| Formula | Theory | Remark | Result |
|---|---|---|---|
| C2/m Al2O3(100) on Fm-3m SrO(100) | r2SCAN+rVV10 | - | interface separation energy 0.741 J/m²; minimum distance across the interface d_min 1.90 Å; interface dipole 2.23 eV |
| rutile-type IrO2 (110)/cubic BaS (100) interface | r2SCAN+rVV10 | this method failed a lab check: work of separation | interface separation energy 1.14 J/m² |
| Pb (111)/anatase-structured TiO2 (101) stack | r2SCAN+rVV10 | this method failed a lab check: a work of adhesion's change between two substrates | work of interfacial separation per unit area 0.440 J/m²; work of adhesion (limited to the metal's work of cohesion) 0.441 J/m²; contact angle θ 93.0 degrees |
| rhombohedral Bi2Te3 (0001)/tetragonal TlInTe2 (100) interface | r2SCAN+rVV10 | - | interface separation energy 0.223 J/m²; minimum distance across the interface d_min 3.73 Å; interface dipole 0.0176 eV |
| hexagonal Pd2Ge (10-10)/cubic TaN (100) interface | r2SCAN+rVV10 | - | interface separation energy 2.19 J/m²; minimum distance across the interface d_min 2.25 Å; contact potential difference (CPD) 1.54 eV |
| F-43m InSb(110) on Pnnm CaCl2(110) | r2SCAN+rVV10 | - | interface separation energy 0.214 J/m²; minimum distance across the interface d_min 2.81 Å; interface dipole -0.528 eV |
| orthorhombic Ca2SnO4 (101)/cubic Ge (110) interface | r2SCAN+rVV10 | - | interface separation energy 1.16 J/m²; minimum distance across the interface d_min 1.78 Å; interface dipole -1.74 eV |
| orthorhombic CaTiO3 (100)/cubic PbS (110) interface | r2SCAN+rVV10 | - | interface separation energy 0.519 J/m²; minimum distance across the interface d_min 2.57 Å; interface dipole -0.0469 eV |